Simulation summary

We ran r2SCAN on Au replacing Cu in monoclinic YCu4Ga8 in C2/m (site fraction 1/8) and found that its a-axis length is 10.29 angstrom, its b is 8.745 angstrom, its cell parameter along the c axis is 5.275 angstrom, its average distance from the dopant site to its 10 nearest neighbors is 2.719 angstrom and its atomic volume change ΔΩ/Ω_0 is 2.309 %.
We ran HSE06 on trigonal TiPd7Cu4 (10-10) in P-3m1 (7.4 Å slab) and found that its electron work function is 4.87 eV.
When Zn replacing Al (6-fold site) in rhombohedral Ti6Al7 in R-3m (site fraction 1/28) is calculated with HSE06, the mean density of states in a window of roughly ±0.4 eV centred on E_F is 0.399 states/eV per atom.
When a (0001) thin film of Mg3YSc3 (film thickness ~13 Å, plane indexed on the ordered lattice, In replacing the outermost Mg atoms) is calculated with PBEsol, the electron work function is 3.71 eV.